First-principles data

Ti3SiC, (001) film, about 12 Å thick (on the ordered crystal's own axes), with Hf for the outermost Ti by GGA-PBEsol → WF 4.0 eV
Y3Cu2 (space group Cmmm), (100) surface, 4.4 Å film by HSE → mean density of states in a window of roughly ±0.2 eV centred on E_F 0.733 states/eV per atom
Ca2Pd3Al4Ge (space group P-4m2), Y_Ca, 1 out of 8 by r2SCAN+rVV10+SOC (remark: doubtful: it includes the strain energy of another functional's geometry) → substitution energy -0.6 eV
CsCl-type ruthenium monoaluminide, Pd_Ru, 1 out of 16 by HSEsol → mean density of states in a window of roughly ±0.4 eV centred on E_F 0.507 states/eV per atom